Computed values

## the aqueous cleavage of the Al-N bond of AlCl2(H2O)-NHAl(OH)2(H2O) (a cluster model of AlN) by water, 3 further explicit waters, in pure water, hydrolysis
PBE0-D3(BJ)/SMD//B3LYP-D4 results
remark: this method missed its lab check; the metal has fewer neighbors than in many solids, so may react far more easily than its film; the metal may hold too few waters; ωB97M-V's barriers on metals are below measured ones; forms with a further bridge, which can be much lower, were left out
Gibbs energy of activation at 25 °C taken as the largest increase from the reactants or any preceding minimum: 61.4 kJ mol⁻¹
decadic logarithm of the Eyring–Polanyi rate per bond in s⁻¹ at 25 °C in neat water: 2.0

## aqueous H2SO5 oxidation of the Si-C bond in a Si(OH)F2-CH3 cluster representing low-k SiCOH, microsolvated by 3 additional waters, 1 M etchant with its components preassociated, oxidation via a stepwise route
ωB97M-V/C-PCM//B3LYP-D4 results
remark: this method missed its lab check; B3LYP-D4 and ωB97M-V disagree, so the saddle may be misplaced; probably too high, as this functional overestimates saddles with a long O-O bond
Gibbs energy of activation at 25 °C taken as the largest increase from the reactants or any preceding minimum: 160.3 kJ mol⁻¹
log10 of the pseudo-first-order Eyring rate constant per bond in s⁻¹ at 25 °C and 1 mol/L preassociated etchant: -15.3